DFT results

ordered Ba0.5Sr1.5OI2 (Cm)
functional: DFT (PBE)
mean distance from Sr to its 2 nearest neighbours: 2.392 Å
mean distance from Ba to its 2 nearest neighbours: 2.568 Å